| Compound | Symmetry | lab value | Method | Bulk modulus [GPa] |
|---|---|---|---|---|
| tetragonal LaY₅Ag₄ | P4/mmm | - | r2SCAN | 55 |
| rhombohedral La₇Mo₇O₃₀ | R3̄ | - | r2SCAN+U | 115 |
| hexagonal ErPd₃Zn₂ | P6₃/mmc | - | r2SCAN | 125 |
| rhombohedral Li₃Sc₅S₈ | R3̄m | - | r2SCAN+rVV10 | 77 |
| orthorhombic Ca₂Rh₃ | Cmce | - | r2SCAN | 89 |
| Sm2TlTe | R-3m | - | r2SCAN+rVV10 | 61 |
| wurtzite InAs | P63mc | InAs (cubic, F-43m): bulk modulus 58 GPa | r2SCAN+rVV10 | 60 |
| tetragonal MgAl | P4/mmm | - | r2SCAN | 60 |
| cadmium germanium phosphide chalcopyrite | - | - | r2SCAN+rVV10 | 77 |
| tetragonal ErIrP | I4₁md | - | r2SCAN | 163 |
| monoclinic Ca₂Ge₃O₈ | C2/m | - | PBEsol | 141 |
| SrAl2As2O7 | R32 | - | r2SCAN | 72 |
| monoclinic Sb₃Te₂Se₂ | C2/m | - | r2SCAN+rVV10 | 34 |
| hexagonal Ca₆AuIn₂ | P6̄2m | - | r2SCAN | 32 |
| Hf20VAg3Sn12 | P-31m | - | PBEsol | 126 |
| tetragonal CsSn₄O₈ | I4/m | - | r2SCAN | 119 |
| orthorhombic NiIrP | Pnma | - | r2SCAN | 136 |
| cubic Ni₂₁Ga₂B₆ | Fm3̄m | - | r2SCAN | 241 |
| Sb8Te9 | R-3m | - | r2SCAN | 24 |
| thortveitite-type manganese pyrovanadate | - | - | r2SCAN+U | 100 |
| monoclinic BaBi₂O₄ | C2/c | - | r2SCAN | 17 |
| cubic antiperovskite Ni₃ZnN | - | - | r2SCAN | 216 |
| monoclinic Cu₂ZnSiTeSe₃ | Cm | - | r2SCAN+rVV10 | 70 |
| triclinic Ca₁₆Sn₁₅SiO₄₈ | P1̄ | - | PBEsol | 159 |